DFT results

Task: estimate the RPBE on r2SCAN geometries result for vacancy-mediated iron diffusion in dititanium nitride [No. 136] (substitutional on the Ti site, paired with V_Ti) (remark: not checked against measurements; activation energies built on it missed their lab check).
Answer: barrier to migration parallel to the (001) plane 2.21 eV, upper-bound activation energy for migration in three dimensions 2.22 eV and highest transition-state energy among the impurity hops, referenced to the ground-state impurity–vacancy complex 1.70 eV